{"compound": "PbCdSnS3", "space_group": "P3m1", "system": "(11-20) surface, 4.0 Å film", "method": "PET-OMat-S (machine-learned potential)", "surface energy [J/m2]": 0.09}
{"compound": "BaZn2AlGe", "space_group": "I4mm", "system": "neutral Zn vacancy, 25-atom cell", "method": "HSE06", "density of states within about 0.4 eV of the Fermi level [states/eV per atom]": 0.282}
{"compound": "Ag₆InNi₃Sb", "space_group": "Cm, no. 8", "method": "r2SCAN", "calculated band gap [eV]": 0.00}
{"compound": "MgPd2Sb", "space_group": "Fm-3m", "system": "(110) surface, 4.6 Å film", "method": "r2SCAN", "surface energy [J/m2]": 0.76}
{"compound": "BrClHNa", "space_group": "Cm, no. 8", "method": "PBEsol", "hole mass (harmonic mean over directions) [m_e]": 1.876, "shear modulus (Hill average) [GPa]": 2.76, "Young's modulus (Hill average) [GPa]": 7.76, "Poisson's ratio (Hill average)": 0.408, "longitudinal speed of sound in a polycrystal [km/s]": 2.779}
{"compound": "Co₃Ru₂", "space_group": "P3m1, no. 156", "method": "PBEsol", "lattice constant a [Å]": 2.597, "lattice constant c [Å]": 20.09}
{"compound": "chalcopyrite copper aluminum diselenide", "system": "substitutional Sc impurity at the Cu site (Sc_Cu), 1/8 substitution", "method": "r²SCAN+rVV10", "remark": "doubtful: the moment doesn't fit the electron count, so bands are partly filled on this k-mesh", "net spin moment of the cell [μB]": 1.563, "largest spin moment on one atom [μB]": 0.762}
{"compound": "C₂InSc₄Sn", "space_group": "P-6m2, no. 187", "system": "substitutional La impurity at the Sc site (La_Sc) (site 1 of 2), 1/16 substitution", "method": "r2SCAN", "lattice constant a [Å]": 3.403, "lattice constant c [Å]": 15.16, "mean distance from the doped site to its 3 nearest neighbours [Å]": 2.550, "change in volume per atom [%]": 3.430}
{"compound": "ScTi4Rh5", "space_group": "P4/mmm", "system": "neutral Ti-on-Rh antisite (site 2 of 3), 40-atom cell", "method": "r²SCAN-L", "density of states within about 0.4 eV of the Fermi level [states/eV per atom]": 0.989}
{"compound": "InNbTi₂(001) surface", "space_group": "Cmcm, no. 63", "system": "7.1 Å thick film", "method": "HSE12s", "density of states within about 0.2 eV of the Fermi level [states/eV per atom]": 0.995}
{"compound": "Br₆LiRb₂Rh(11-20) surface", "space_group": "P-3m1, no. 164", "system": "7.3 Å thick film", "method": "HSE06", "electron affinity [eV]": 3.61}
{"compound": "CrMn₂Ni(110) surface", "space_group": "P4/mmm, no. 123", "system": "6.1 Å thick film", "method": "PBEsol", "remark": "doubtful", "magnetic moment [μB/atom]": 1.05}
{"compound": "O₄TiW(110) surface", "space_group": "I4₁md, no. 109", "system": "4.7 Å thick film", "method": "r2SCAN", "mean distance to the nearest neighbour [Å]": 1.865, "distance between the film's outermost nuclei [Å]": 4.925, "shortest distance between two atoms [Å]": 1.837}
{"compound": "AsPdSr", "space_group": "P6₃/mmc, no. 194", "system": "substitutional Cd impurity at the Pd site (Cd_Pd), 1/8 substitution", "method": "optB88-vdW", "density of states within about 0.4 eV of the Fermi level [states/eV per atom]": 0.486}
{"compound": "Al₂CeGe₂(11-20) surface", "space_group": "P-3m1, no. 164", "system": "8.5 Å thick film", "method": "MS-PBEl", "remark": "doubtful", "work function [eV]": 3.69}
{"compound": "Sr6TeSe2I6", "space_group": "C2/m", "method": "HSE06+D3", "density [g/cm³]": 4.280, "mean distance to the nearest neighbour [Å]": 3.216, "lattice constant a [Å]": 8.037, "lattice constant b [Å]": 13.91, "lattice constant c [Å]": 11.24, "β of the conventional cell [°]": 103.8}
{"compound": "HfS₆TaZr", "system": "substitutional P impurity at the S site (P_S) (next to 1 Hf and 2 Zr) in a sheet, 1/18 substitution", "method": "r2SCAN", "work function [eV]": 5.32}
{"compound": "CGeSi₃(11-20) surface", "space_group": "R-3m, no. 166", "system": "3.6 Å thick film", "method": "r²SCAN+SOC", "work function [eV]": 4.31}
{"compound": "ordered Cd₀.₂Zn₀.₈Se₀.₂Te₀.₈(11-20) surface", "space_group": "R3m, no. 160", "system": "6.4 Å thick film", "method": "r2SCAN", "surface energy [J/m2]": 0.30}
{"compound": "AuCoS2", "space_group": "P63/mmc", "system": "(11-20) surface, 8.3 Å film", "method": "r2SCAN", "mean distance to the nearest neighbour [Å]": 2.212, "distance between the film's outermost nuclei [Å]": 6.749, "shortest distance between two atoms [Å]": 2.126}
{"compound": "Li₂Rb₂Te₄Zr", "space_group": "C2, no. 5", "system": "neutral vacancy on the Te sublattice (V_Te), supercell size: 36 atoms", "method": "HSE06", "mean outward shift of the defect site's first shell of neighbours [Å]": -0.011, "largest shift of a host atom [Å]": 0.360}
{"compound": "Ti2Si", "space_group": "I4/mcm", "system": "Ge substituting for Si, 1 in 8", "method": "r2SCAN", "lattice constant a [Å]": 6.140, "lattice constant c [Å]": 4.938, "mean distance from the doped site to its 10 nearest neighbours [Å]": 2.622, "change in volume per atom [%]": 0.583}
{"compound": "CoGaNiTi(110) surface", "space_group": "F-43m, no. 216", "system": "8.2 Å thick film", "method": "AM05", "remark": "doubtful: it includes the strain energy of another functional's geometry", "surface energy [J/m2]": 2.13}
{"compound": "Mg₂Rh₂Si", "space_group": "P4/mbm, no. 127", "system": "neutral antisite Mg on the Si sublattice (Mg_Si), relative to the pure elements, supercell of 40 atoms", "method": "PET-OMat-S (machine-learned potential)", "formation energy [eV]": 1.22}